{"formula": "CuInSn", "sg": "No. 216", "xc": "PET-OMAD-S (machine-learned potential)", "E_form [eV atom⁻¹]": -0.03}
{"formula": "Zr5Ge3", "sg": "No. 193", "case": "Ta-for-Zr substitution (15-fold site), doped with 10% tantalum", "xc": "AM05", "D(E) averaged from about 0.4 eV below to about 0.4 eV above E_F [states/eV per atom]": 0.610}
{"formula": "La2PdZnO6", "sg": "No. 148", "case": "Cd-for-Zn substitution, 1 in every 4 substituted", "xc": "RS-DDH", "calculated width of the largest electronic gap close to E_F [eV]": 2.627, "calculated HOMO-LUMO gap [eV]": 2.627}
{"formula": "CrTiSiN(11-20) slab", "sg": "No. 160", "case": "5.8 Å slab", "xc": "DFT-r2SCAN", "average nearest-neighbor distance ⟨d_NN⟩ [angstrom]": 2.096, "height difference between the highest and lowest nuclei in the film [angstrom]": 4.370, "minimum interatomic distance [angstrom]": 1.931}
{"formula": "Cs2CuAuCl6", "sg": "No. 139", "xc": "DFT-r2SCAN", "electron band mass [m0]": 0.30}
{"formula": "Rb3OI", "sg": "No. 194", "xc": "DD-r²SCANH", "calculated width of the largest electronic gap close to E_F [eV]": 3.565, "calculated HOMO-LUMO gap [eV]": 3.565}
{"formula": "ordered Hf0.75Zr0.25N", "sg": "No. 187", "xc": "v2-sregTM", "D(E) averaged from about 0.4 eV below to about 0.4 eV above E_F [states/eV per atom]": 0.247}
{"formula": "titanium aluminium carbide 312 MAX phase", "case": "Fe-for-Al substitution, 1 in every 8 substituted", "xc": "DFT-HSE06", "D(E) averaged from about 0.4 eV below to about 0.4 eV above E_F [states/eV per atom]": 0.263, "degree of spin polarisation around E_F [%]": 5.88, "total magnetization of the cell [μ_B]": 1.401, "highest spin magnetic moment among all atomic sites [μ_B]": 3.062}
{"formula": "chalcopyrite silver aluminum diselenide", "case": "Li-for-Ag substitution, 1 in every 8 substituted", "xc": "DFT-r2SCAN", "a-axis length [angstrom]": 5.985, "unit-cell parameter c [angstrom]": 10.90, "mean distance between the dopant and its 4 nearest neighbours [angstrom]": 2.583, "lattice volume change on a per-atom basis [%]": -0.675}
{"formula": "Ag3In", "sg": "No. 59", "xc": "DFT-PBEsol", "E_form [eV atom⁻¹]": -0.07}
{"formula": "Sc6GeTe5", "sg": "No. 12", "xc": "PET-OMat-S (machine-learned potential)", "Debye temperature derived from elastic moduli [K]": 263.2}
{"formula": "Ag2SnAsSe4", "sg": "No. 1", "xc": "N12", "remark": "doubtful: the cell's symmetry or starting geometry may have kept it from a lower structure", "D(E) averaged from about 0.4 eV below to about 0.4 eV above E_F [states/eV per atom]": 0.398}